Computed values

* zircon-type hafnium silicate, B_Si–H_i, charge -1, spin 1/2, about C1 symmetry, nucleus: O with 1 Si at 1.65 Å and 2 Hf at 2.08 to 2.26 Å, 2.79 Å from the atom with the most spin: DD-PBE0 on HSE06 geometries (remark: this charge is never the stable one) ¹⁷O hyperfine coupling (A_xx + A_yy + A_zz)/3 -46.6 MHz, anisotropic ¹⁷O hyperfine coupling constant b (A∥ = a + 2b) -7.34 MHz, ¹⁷O quadrupolar coupling constant C_Q 3.07 MHz, Voronoi spin population of the atom 0.054 electrons